With r2SCAN+rVV10, we obtain for Rb4AsH (C2/c) an energy spacing of the two uppermost valence bands of 0.00 eV. Calculations on VAl₂KO₆ (#15) with DFT-r2SCAN yield an energy spacing of the two uppermost valence bands of 0.02 eV. With DFT-r2SCAN, we obtain for Mg₄B₆O₁₂S (#217) an energy spacing of the two uppermost valence bands of 0.00 eV. With r2SCAN+rVV10, we obtain for BaNa₃As₂ (#71) an energy spacing of the two uppermost valence bands of 0.00 eV.